DFT results

Q: What does HSE06@PBE give for InGaSSe [P-6m2] (-1% uniaxial strain parallel to [1-100])?
A: The calculated E_g^dir is 1.382 eV.

Task: estimate the DFT (PBE) result for Mg2TiGeO6 [R3] ((0001) plane strained biaxially by +1.6%, remaining dimensions unchanged) (remark: doubtful).
Answer: m_h* (harmonic average over directions) 1.885 m_e